With optB88-vdW//rev-vdW-DF2, we obtain for the reaction Ir(C2H4)2(Cp)* → Ir(cyclo[CCHCHCHCH])(C2H4)2* + H* on Ir(211) precovered with 7.7 NH per nm² (slab area 1.82 × 10⁻¹⁴ cm² per cell) (remark: the same calculation in rev-vdW-DF2 missed its lab check on clean surfaces' barriers; any barrier to entering the layer is left out) an energy of the transition state relative to the gas-phase reactant of -0.46 eV.
With optB88-vdW//rev-vdW-DF2, we obtain for the reaction H2O2* → 2 OH* on Rh(111) precovered with 1.3 hfac per nm² (1.57 nm² cell, hfac: hexafluoroacetylacetonate) (remark: the same calculation in rev-vdW-DF2 missed its lab check on clean surfaces' barriers; any barrier to entering the layer is left out; the saddle is mainly another motion than the bond's breaking) an energy of the transition state relative to the gas-phase reactant of -1.06 eV.
Calculations on the dissociation of adsorbed H2O into adsorbed OH and H on C2H5-precovered Ru(10-15) (5.9 C2H5 per nm²) (slab area 1.35 × 10⁻¹⁴ cm² per cell) with RPBE//rev-vdW-DF2 (remark: the layer has a lower arrangement that the search missed; the search may have missed a lower arrangement of the layer; any barrier to entering the layer is left out) yield an energy of the transition state relative to the gas-phase reactant of 1.22 eV.
With r2SCAN+rVV10//rev-vdW-DF2, we obtain for the reaction MoOF4* → MoF4* + O* on Mo(110) precovered with 10.7 CO per nm² (1.12 nm² cell) (remark: the same calculation in rev-vdW-DF2 missed its lab check on clean surfaces' barriers; the barrier may be far too high, as the path may not begin at the reactant's lowest pose; the saddle has no imaginary mode on a rigid slab; any barrier to entering the layer is left out) an energy of the transition state relative to the gas-phase reactant of -0.80 eV.